Calculated properties

hydroxylated α-cristobalite SiO2(101) (single silanols, 4.9 OH/nm²), band of the bend of OH bonded to Ru and Si (one mode per cell) at the reacting site after the step O-Ru(C5H5)* + H2O → O-Ru(OH)* + CpH (earlier: RuCp2 binds at O-H and loses Cp as CpH), 1.6 nm² cell
functional: PBEsol
remark: not checked against measurements; the product may have lower forms
surface-normal component of the infrared intensity per cell: 2.9 km/mol